DFT results

Q: What does r²SCAN+rVV10+SOC give for WSnS₄ (P2/m, No. 10)?
A: The theoretical energy band gap is 0.00 eV.

Q: What does optPBE-vdW give for K2LiGaF6 (Fm-3m) (on the lattice of K2LiAlF6)?
A: The theoretical energy band gap is 6.46 eV.

Q: What does HSE06 give for Sc₄CSe₃ (Cmmm, No. 65)?
A: The theoretical energy band gap is 0.00 eV.

Task: estimate the HSE06 result for Zr₂HfS₃Se₃ (P3m1, No. 156) (keeping the TiZr₂S₃Se₃ lattice).
Answer: theoretical energy band gap 1.05 eV

Task: estimate the HSE06 result for PtRh₂Ru (I4̄m2, No. 119) (uniaxial strain ε = +1% along [001]).
Answer: theoretical energy band gap 0.00 eV

Q: What does optB88-vdW give for Sn₄HfSe₉Te (P3m1, No. 156)?
A: The theoretical energy band gap is 0.00 eV.

Q: What does HSE06 give for Y₄Si₂N (I4/mmm, No. 139)?
A: The theoretical energy band gap is 0.00 eV.

Q: What does HSE06 give for Ni₂ZrHf (Amm2, No. 38)?
A: The theoretical energy band gap is 0.00 eV.